First-principles data

Compound	Space group	Case	Functional	Remark	Result
zinc-blende CdS	F-43m	Lu substituting for Cd, 1 in 16	HSE06	doubtful: it includes the strain energy of another functional's geometry	substitution energy -1.66 eV
In3ScZr3	-	(0001) film, ≈12-Å-thick layer with the outermost In substituted by Al, indices in the ordered crystal's lattice basis	HISS	doubtful: this k-mesh is coarse for a metal	work function 3.86 eV
GeTe2Y3	Immm	-	r2SCAN	-	volume 28.2 Å³/atom
Ge4La2PdRh	Amm2	(110) surface plane, 7.7 Å slab	r2SCAN	-	density of states within about 0.2 eV of the Fermi level 0.510 states/eV per atom
In3Ga3S2Se4	P3m1	Cl substituting for Se (site 1 of 4), 1 in 12	r2SCAN+D3(BJ)	doubtful	calculated widest gap near the Fermi level 0.790 eV
Al2B3GaIn2P8	P222	-	MGGAC	doubtful	mean electron effective mass 0.55 m_e
AgGa6Sn	P4/mmm	substitutional Cu on the Ag site (Cu_Ag), site fraction 1/4	PBEsol	-	substitution energy 0.18 eV
GaSe	-	S substituting for Se in a sheet, 1 in 18	r2SCAN	-	electron affinity 3.59 eV
Al4Mo2Sc	I4/mmm	neutral Mo vacancy (V_Mo), 28-site supercell	r2SCAN	-	mean outward shift of the defect site's first shell of neighbours -0.026 Å; largest shift of a host atom 0.085 Å
Ca2MgO3	Immm	(001) surface plane, 4.9 Å slab	LDA	-	ionization energy 3.46 eV
Ag3Co4Ir	P3m1	(11-20) surface plane, 5.3 Å slab	HSE06	doubtful: it includes the strain energy of another functional's geometry	surface energy 1.49 J/m2
GeKNO	Pca21	(100) surface plane, 11.5 Å slab	r2SCAN	-	calculated smallest direct gap 2.777 eV
Mo4NbW	Cmm2	(010) surface plane, 6.7 Å slab	r2SCAN	-	surface energy 3.09 J/m2
CSnTi3	C2/m	substitutional Ta on the Ti site (Ta_Ti) (site 2 of 2), site fraction 1/18	r2SCAN	-	lattice constant a 8.344 Å; lattice constant b 8.359 Å; lattice constant c 4.365 Å; mean distance from the doped site to its 2 nearest neighbours 2.150 Å; change in volume per atom 0.517 %
AgAl3Pd	P3m1	-	PBEsol	-	density of states within about 0.4 eV of the Fermi level 0.201 states/eV per atom; energy of mixing from Ag2Al3 and Pd2Al3 in the P-3m1 structure -36.42 meV/atom
Ga2NTa3	P4132	-	PBEsol	-	formation energy -0.63 eV/atom
α-SnO	P4/nmm	Co substituting for Sn, 1 in 16	r2SCAN	doubtful: it includes the strain energy of another functional's geometry	substitution energy 1.16 eV
AuNiPd2	R-3m	(11-20) surface plane, 6.9 Å slab	AM05	-	work function 4.54 eV
TaWS2Se2	P3m1	In substituting for W, 1 in 4	rev-vdW-DF2	-	substitution energy 4.04 eV
GaInN2	Pmc21	(100) surface plane, 8.3 Å slab	BEEF-vdW	-	electron affinity 4.92 eV
Cu4Se5Te	Pmmn	neutral Se vacancy (V_Se) (next to 4 Cu), 40-site supercell	r2SCAN	-	mean outward shift of the defect site's first shell of neighbours 0.253 Å; largest shift of a host atom 0.650 Å
Al5Cu4Fe2In3	C2	-	PBEsol	-	net magnetic moment 0.05 μB/atom
MoNi3Pt4	C2/m	-	PBEsol+DMFT	-	largest lasting moment of a d shell in the paramagnet 0.336 μB; largest instantaneous moment of a d shell 1.800 μB
Au2AgCuIn	R3m	(11-20) surface, 7.4 Å film	r2SCAN	-	mean distance to the nearest neighbour 2.645 Å; distance between the film's outermost nuclei 7.056 Å; shortest distance between two atoms 2.406 Å